- α-cristobalite SiO2(101) surface with 4.9 single silanol groups per nm², band of the Si-O stretch of OH bonded to Si (the 3rd highest in wavenumber of 3 such; one mode per cell) at the reacting site after the step O-H* + Si(nPr)(OMe)3 → O-Si(OMe)3* + C3H8, 1.6 nm² cell: rev-vdW-DF2 (remark: such values missed their lab check in r2SCAN+rVV10; the product may have lower forms) harmonic wavenumber 879 cm-1
- Si3N4 (amorphous, surface NH2: 4.3 nm⁻², surface NH: 4.3 nm⁻²), loss peak (mostly the antisymmetric N-H stretch of weakly hydrogen-bonded NH2 bonded to Si) in the infrared difference spectrum (after less before, reacting groups only, field normal to the surface, 20 cm-1 line width) of the step N-H* + SiMe3(NMe2) → N-SiMe3* + HNMe2, 1.2 nm² cell: r2SCAN+rVV10 (remark: such values missed their lab check in r2SCAN+rVV10; one small patch, and a learned potential made the glass; the product may have lower forms) harmonic wavenumber 3517 cm-1